{"compound": "NiRu(BO3)2", "space_group": "R-3", "method": "r²SCAN+U", "net magnetization [μ_B/atom]": 0.00}
{"compound": "InSb2Se", "space_group": "C2/m", "method": "optB86b-vdW", "net magnetization [μ_B/atom]": 0.00}
{"compound": "GeSi4Se6", "space_group": "F-43m", "method": "r²SCAN", "net magnetization [μ_B/atom]": 0.00}
{"compound": "TiSiSe3", "space_group": "C2/m", "method": "r²SCAN+rVV10", "net magnetization [μ_B/atom]": 0.00}